{"compound": "B20 MnSi", "space_group": "P213", "method": "MACE-MPA-0 (machine-learned potential)", "polycrystalline longitudinal sound velocity [km s⁻¹]": 7.484, "polycrystalline shear wave velocity [km s⁻¹]": 4.526, "θD from the mean sound velocity [K]": 655.0, "lab value": "Debye temperature 534 K (B20, polycrystal, calorimetric, zero field, 2-18 K fit including magnetic spin-wave term, relaxation calorimetry)"}
{"compound": "HfGa2F8", "space_group": "No. 12", "method": "MGGAC", "hole effective mass mh* harmonically averaged over directions [m₀]": 1.864}
{"compound": "WPt7", "space_group": "No. 225", "method": "OFR2", "remark": "doubtful", "electronic DOS in a window of about ±0.2 eV centered on the Fermi energy [states/eV per atom]": 1.321}
{"compound": "CH8N4O4S", "space_group": "No. 2", "method": "r2SCAN+D3(BJ)", "E_form [eV per atom]": -0.68}